Simulation summary

When the point defect Ga_V in A15 V3Au [Pm-3n, no. 223] (1 of 24 replaced) is calculated with PBEsol, the density of states N(E) averaged over approximately EF ± 0.4 eV is 1.289 states/eV per atom. We ran TM on CrFe2Ni5 [I4/mmm] (remark: doubtful: it includes the strain energy of another functional's geometry) and found that its E_form is 0.05 eV atom⁻¹. We ran r²SCAN on triclinic MnIr2Ni6 [P-1, no. 2] (remark: not the ground state) and found that its lattice parameter a is 4.408 angstrom, its b-axis length is 4.470 angstrom, its c-axis lattice parameter is 5.689 angstrom, its D_calc is 12.35 g/cm^3, its average distance from each atom to its closest neighbor is 2.475 angstrom and its min. internuclear distance is 2.433 angstrom. When the (100) surface of tetragonal In2Se5 [I4/m, no. 87] (10.9 Å thick) is calculated with PBEsol, the IP is 5.91 eV. We ran PBEsol on Mg5Zr4 [I4/mmm] and found that its density of states N(E) averaged over approximately EF ± 0.4 eV is 0.833 states/eV per atom, its G_VRH is 31.43 GPa, its Young's modulus (Voigt–Reuss–Hill average) is 80.14 GPa, its C11 is 98.13 GPa, its C12 is 24.82 GPa and its C13 is 52.94 GPa. We ran r²SCAN on trigonal Zn4SeTe3 [P3m1, no. 156] and found that its E_form is -0.61 eV atom⁻¹. We ran r²SCAN+rVV10 on the point defect As_Si in post-perovskite MgSiO3 (1 of 12 replaced) and found that its calculated largest spacing between adjacent energy levels near the Fermi level is 2.613 eV and its calculated HOMO-LUMO gap is 0.501 eV. When undoped MgSiO3 (enstatite, Pbca) is measured, the band gap is 8.8 eV (300 K, normal-incidence specular reflectance). We ran HSE06 on the (110) surface of tetragonal Sr3CaS4 [P4/mmm, no. 123] (14.7 Å thick) and found that its electron affinity (EA) is 1.71 eV. We ran r²SCAN0 on monoclinic Zr4Pd3PtSnGeSi2 [Cm, no. 8] and found that its calculated band-gap energy is 1.55 eV. We ran MACE-MPA-0 (machine-learned potential) on tetragonal InGa4As2Sb3 [I-4m2, no. 119] and found that its E_form is -0.19 eV atom⁻¹. We ran HSE06 on triclinic In2GaPAs2 [P1, no. 1] and found that its calculated largest spacing between adjacent energy levels near the Fermi level is 0.903 eV and its calculated HOMO-LUMO gap is 0.903 eV. We ran WC on a neutral Pb interstitial in galena (PbS) [Fm-3m] (32-atom cell) and found that its total magnetization of the cell is 0.008 Bohr magnetons and its largest local magnetic moment (spin contribution) is 0.001 Bohr magnetons.